Calculated properties

O3(ads) on clean Co(0001), coverage 1.19 × 10¹⁴ cm⁻², molecular state / rev-vdW-DF2 (remark: at best metastable, as a reacted form is lower in r2SCAN+rVV10) / shortest O(adsorbate)-Co(surface) bond length 1.84 Å